DFT results

ZrF4 (zirconium tetrafluoride) (Ccce), nanosheet, layer count 1 by HSE06+D3 -> average nearest-neighbor distance 2.118 Å, vertical distance between the top and bottom atoms 2.185 Å, lattice constant a 4.979 Å
Sc2ZrGaN (scandium zirconium gallium nitride) (P4/mmm) by HSE06 -> electronic density of states near the Fermi level (within about 0.4 eV) 0.410 states/eV per atom
Hf4MoC5 (hafnium molybdenum carbide) (R-3m) by TM -> electronic density of states near the Fermi level (within about 0.4 eV) 0.219 states/eV per atom
orthorhombic copper zinc silicon selenide, indium-for-copper substitution, substitution level 1/8 by r2SCAN -> lattice constant a 7.732 Å, lattice parameter b 6.927 Å, cell length c 6.516 Å, ΔV_atom/V_atom 3.197 %
double perovskite Sr2ScSbO6 (P21/c), (010) slab, slab thickness = 11.4 Å by WC -> IP 5.77 eV
IrCo2Ni2Al5 (P4mm), (110) surface, 6.1 Å film by r²SCAN+rVV10 (remark: doubtful: it includes the strain energy of another functional's geometry) -> surface formation energy 2.29 J/m^2
HfSn2S2Se4, nanosheet by optB88-vdW -> IP 6.09 eV
Mo2IrNiGe2 (molybdenum iridium nickel germanide) (P-4m2), (001) slab, slab thickness = 6.3 Å by r2SCAN -> net magnetic moment μ 0.40 μB per atom
Mg2Ag3In intermetallic (Cmmm), (010) slab, slab thickness = 20.8 Å by HSE06 (remark: doubtful: it includes the strain energy of another functional's geometry) -> surface formation energy 0.71 J/m^2
TiCoGe (Pnma) by HSE06 -> calculated electronic band gap 0.00 eV
Au4Cu2LiZn2 intermetallic (C2/m) by HSE06 -> calculated electronic band gap 0.00 eV
HgAsP (R3m), (11-20) surface, 3.5 Å film by HSE06 (remark: doubtful: it includes the strain energy of another functional's geometry) -> surface formation energy 0.39 J/m^2